[RPBE ΔSCF on r²SCAN+rVV10 geometries] clean TiN(100) slab, surface Ti atom (bonded to 5 N, and to N of the adsorbate; 0.1 Å below the adsorbate-free surface's top heavy atom; one of 2 alike) beside intact adsorbed SiH(NMe2)3, coverage = 0.86/nm2 (remark: its lab check passed, but had no case like this; its calibration, in a metal, may not carry over): Ti 2p3/2 BE (vs. EF, one-point calibration to experiment) = 454.74 eV
[RPBE ΔSCF on r²SCAN+rVV10 geometries] bare (001) surface of C54-TiSi2, surface Ti atom (bonded to H and 8 Si; level with the adsorbate-free surface's top heavy atom) beside reacted GeH4 (split into GeH3 (on Si and Ti) and H (on Si and Ti)), coverage = 0.64/nm2 (remark: its lab check passed, but had no case like this; the thin slab distorts; the surface is metastable, as it has a lower form; its calibration, in a metal, may not carry over; other products may be lower): Ti 2p3/2 BE (vs. EF, one-point calibration to experiment) = 453.89 eV